Simulation summary

Task: estimate the r2SCAN+rVV10 result for AgCsSTe2Zr (Pnma, no. 62).
Answer: shear modulus G 18 GPa and Young's modulus 46 GPa

Q: What does GGA-PBEsol give for B7SiTi4 (Pmmm, no. 47)?
A: The shear modulus G is 232 GPa and the Young's modulus is 527 GPa.

Task: estimate the r2SCAN+rVV10 result for CdHg2STe2 (Cmc21, no. 36).
Answer: shear modulus G 14 GPa and Young's modulus 37 GPa

Task: estimate the r²SCAN result for CaN2Th (R-3m, no. 166).
Answer: shear modulus G 74 GPa and Young's modulus 186 GPa

Q: What does r²SCAN give for Sc2Hf7N10 (C2/m)?
A: The shear modulus G is 168 GPa and the Young's modulus is 406 GPa.

Q: What does r²SCAN give for Ga7Gd8MnO24 (P21/c, no. 14)?
A: The shear modulus G is 87 GPa and the Young's modulus is 226 GPa.

Q: What does r²SCAN give for BeMgSe2 (Pna21, no. 33)?
A: The shear modulus G is 29 GPa and the Young's modulus is 76 GPa.

Task: estimate the r2SCAN+U result for MnHf(BO3)2 (R-3).
Answer: shear modulus G 70 GPa and Young's modulus 182 GPa

Q: What does r²SCAN give for GeLa2S (R-3m, no. 166)?
A: The shear modulus G is 36 GPa and the Young's modulus is 92 GPa.

Q: What does r²SCAN give for GaN2TiV2 (P63/mmc, no. 194)?
A: The shear modulus G is 139 GPa and the Young's modulus is 336 GPa.

Q: What does r²SCAN give for 6H-AlN?
A: The shear modulus G is 133 GPa and the Young's modulus is 329 GPa.
In experiments on AlN (hexagonal, P63mc), the Young's modulus is 345 GPa. In experiments on AlN (wurtzite, P63mc), the shear modulus is 154 GPa (single crystal, indentation).

Task: estimate the r2SCAN+U result for O30PoW9 (P-1, no. 2).
Answer: shear modulus G 54 GPa and Young's modulus 121 GPa